Simulation summary

[HSEsol] ordered BaMg1.5Zn0.5 (R-3m, #166): lowest optical phonon at the zone centre (negative if imaginary) = 64.94 cm⁻¹
[PBEsol] Al2CO (R-3m), +3% biaxial strain in the (11-20) plane: lowest optical phonon at the zone centre (negative if imaginary) = 131.5 cm⁻¹